Simulation summary

TaSn₃SSe₇ in No. 156 by SCAN+rVV10 → theoretical bandgap 0.0 eV
Nb₂Co₃Zn₂ in No. 166, AFM, alternating (10-10) planes by HISS → theoretical bandgap 0.0 eV
C₁₆H₁₀HgN₄O₂ in No. 2 by M06-SX → theoretical bandgap 3.1 eV
MoRu5 in Cmmm, at 3 GPa by PBEsol → theoretical bandgap 0.0 eV
Cu₂CdGeTe₄ in No. 42 by PBEsol0 → theoretical bandgap 1.2 eV
RuIr4Si5 in Cmmm, on the lattice of RuCo4Si5 by r2SCAN → theoretical bandgap 0.0 eV
orthorhombic SnSe in No. 62, shear strain of +3.6% between the [100] and [010] directions by GAM → theoretical bandgap 0.7 eV [measured: unstrained SnSe (Pnma): band gap = 0.9 eV (approximate)]
CdHfF₆ in No. 148, at p = 6 GPa by evGW0@r²SCAN → theoretical bandgap 9.7 eV